Calculated properties

When the reaction O-H* + SiH2Me2 → O-SiHMe2* + H2 (first ligand exchange) on α-cristobalite SiO$_{2}$(101) surface with 4.9 single silanol groups/nm² (A$_{cell}$ = 1.63 nm²) is calculated with r2SCAN+rVV10, the zero-point energy correction to the activation barrier from the adsorbed state is -0.08 eV, the ΔZPE (separated reactants → transition state) is -0.06 eV, the ΔE$_{ZPE}$ for reactant adsorption before reaction is 0.02 eV and the zero-point contribution to the reaction energy, with reactants and products each at infinite separation is -0.18 eV.